Simulation summary

crystal & space group & method & remark & result \\
\hline
Ca3SnS4 & Pm-3m & HSE06 & - & theoretical least direct gap 0.34 eV; density 3.23 g/cm³; energy above competing phases 23 meV/atom \\
CuZnSeBr & #59 & HSE06 & - & theoretical least direct gap 1.29 eV \\
CsRbLi$_{6}$S$_{4}$ & #8 & HSE06 & - & theoretical least direct gap 4.21 eV \\
Rb$_{2}$LiNbO$_{4}$ & #36 & HSE06 & - & theoretical least direct gap 5.55 eV \\
PbGe$_{4}$Se$_{5}$ & #156 & HSE06 & - & theoretical least direct gap 1.04 eV \\
Tl$_{2}$PtAs$_{2}$S$_{6}$ & #147 & HSE06 & - & theoretical least direct gap 1.83 eV \\
PI3 & R3 & HSE06 & - & theoretical least direct gap 2.84 eV \\
TiTaN$_{3}$ & #161 & HSE06 & - & theoretical least direct gap 2.25 eV \\
CuTlSi$_{2}$P$_{4}$ & #82 & HSE06 & - & theoretical least direct gap 1.59 eV; density 4.69 g/cm³; energy above competing phases 42 meV/atom \\
RbBS6 & P-4 & r²SCAN & - & theoretical least direct gap 1.88 eV \\
K$_{2}$PbO$_{2}$ & #2 & HSE06 & - & theoretical least direct gap 2.73 eV \\
WSe4 & Cm & HSE06 & - & theoretical least direct gap 1.76 eV \\
InCr$_{3}$Se$_{6}$ & #148 & HSE06 & - & theoretical least direct gap 1.01 eV \\
WOBr$_{3}$ & #2 & HSE06 & - & theoretical least direct gap 1.16 eV \\
AgCuZrS3 & Pmma & HSE06 & - & theoretical least direct gap 1.08 eV; density 4.95 g/cm³; energy above competing phases 12 meV/atom \\
LaAlGeSe$_{4}$ & #40 & HSE06 & - & theoretical least direct gap 2.25 eV \\
NaTlS & #129 & HSE06 & - & theoretical least direct gap 1.90 eV \\
CaMg$_{2}$TeBr$_{4}$ & #164 & HSE06 & - & theoretical least direct gap 2.98 eV \\
Na$_{5}$CuPoO$_{2}$ & #123 & HSE06 & - & theoretical least direct gap 2.31 eV \\
GeBr·H$_{2}$O & #8 & HSE06 & - & theoretical least direct gap 0.72 eV \\
KLi$_{2}$In$_{2}$As$_{3}$ & #115 & HSE06 & - & theoretical least direct gap 0.93 eV \\
La$_{2}$ZnSnO$_{6}$ & #14 & HSE06 & - & theoretical least direct gap 4.70 eV; theoretical band gap with spin-orbit coupling 4.69 eV \\
Hf2Ir2BiAs & P-4m2 & HSE06 & - & theoretical least direct gap 0.12 eV \\
double perovskite Sr$_{2}$DyNbO$_{6}$ & - & HSE06 & 4f levels left out & theoretical least direct gap 4.92 eV \\